PET-MAD-S 1.6 (machine-learned potential) run on MoTe2 (molybdenum(IV) telluride), neutral tellurium vacancy (site 2 of 2) in a sheet, 36-atom host supercell, Te-rich regime finished: formation energy = 1.9 eV
RPBE run on Li2AuAlAs2 (space group R3m, No. 160), (11-20) facet, d_slab = 4.3 Å finished: calculated band gap = 1.9 eV
PBE+D3(BJ) run on TiPtSe4 (space group P-3m1, No. 164), antimony on the titanium site, 1 in every 4 substituted finished: lattice constant a = 3.724 Å, lattice constant c = 10.59 Å, mean distance from the doped site to its 6 nearest neighbours = 2.738 Å, change in volume per atom = 2.554 %
GGA-PBE run on ordered PdSe0.5Te0.5 (space group P-6m2, No. 187), (11-20) facet, d_slab = 8.1 Å finished: mean distance to the nearest neighbour = 2.626 Å, distance between the film's outermost nuclei = 6.323 Å, shortest distance between two atoms = 2.536 Å